PBEsol predicts that a (100)-oriented surface of CuAg₂Mg [#119] (3.9 Å film) (remark: doubtful) has a work function φ of 4.07 eV. LDA gives BaPtAuBiSb [P21/m] a density of electronic states g(E) within roughly 0.4 eV on either side of the Fermi level of 0.358 states/eV per atom. PET-OMat-S (machine-learned potential) gives a neutral boron interstitial defect (Bᵢ) in CuIrCa₂N [#123] (30-atom cell, from the pure elements) a formation enthalpy of 0.99 eV. HSE06 predicts that ZnAgPd₂ [#225] has a density of electronic states g(E) within roughly 0.4 eV on either side of the Fermi level of 0.176 states/eV per atom. HSE06 predicts that a neutral Zr-on-Mn antisite in HfZrMnFe [F-43m] (32-atom cell) has a density of electronic states g(E) within roughly 0.4 eV on either side of the Fermi level of 0.383 states/eV per atom, an electron spin polarization in an energy window around E_F of 10.89 %, a total spin magnetic moment of the cell of 3.383 μB and a maximum atom-resolved spin moment of 1.018 μB. HSE06 gives ZnBa₂NSb [#11] a density ρ of 5.492 g/cc, a mean nearest-neighbour (NN) spacing of 2.394 Å, a lattice parameter a of 7.391 Å, a unit-cell parameter b of 4.370 Å, a c lattice constant of 9.415 Å and an interaxial angle β in the conventional cell of 108.9 °. LDA predicts that a neutral Te-on-Se antisite (site 2 of 3) in Pb4Sn2Se3Te3 [P1] (24-atom cell, from the pure elements) (remark: doubtful: it includes the strain energy of another functional's geometry) has a formation enthalpy of 0.35 eV. r2SCAN+rVV10 gives a neutral Hg vacancy (site 1 of 4) in BeHg2Te3 [P3m1] (36-atom cell, from the pure elements) (remark: doubtful: it includes the strain energy of another functional's geometry) a formation enthalpy of 0.93 eV. r2SCAN predicts that a neutral palladium vacancy defect (Vac_Pd) in GaZnPdSr [#160] (32-atom cell, from the pure elements) has a formation enthalpy of 1.73 eV. PBEsol predicts that a neutral hydrogen interstitial defect (Hᵢ) in FeMnCaGe₂ [#119] (25-atom cell, from the pure elements) has a formation enthalpy of 0.04 eV. HISS predicts that a (100)-oriented surface of Ni₂SrP₂ [#139] (11.7 Å film) (remark: doubtful: it includes the strain energy of another functional's geometry) has an E_surf of 0.99 J/m2. r2SCAN gives an arsenic-on-cadmium substitution (As_Cd) in orthorhombic cadmium orthostannate (1 in 8) a lattice parameter a of 5.737 Å, a unit-cell parameter b of 9.827 Å, a c lattice constant of 3.226 Å, an average bond length at the dopant site (6 nearest neighbors) of 2.363 Å and a change in average atomic volume of 2.355 %. HSE12s predicts that a neutral Au interstitial in YAu2Si2 [I4/mmm] (25-atom cell) has a density of electronic states g(E) within roughly 0.4 eV on either side of the Fermi level of 0.215 states/eV per atom. HSE06 gives the (100) surface of Bi2O2S [Pnnm] (7.6 Å film) an EA of 2.94 eV. LDA gives a (010)-oriented surface of NiY₂Ge₆ [#38] (4.0 Å film) a density of electronic states g(E) within roughly 0.2 eV on either side of the Fermi level of 0.539 states/eV per atom. r2SCAN+D3(BJ)-ATM gives an arsenic-on-sulfur substitution (As_S) in Hg₃SSeTe [#44] (1 in 5) (remark: doubtful) a total spin magnetic moment of the cell of 0.500 μB and a maximum atom-resolved spin moment of 0.098 μB.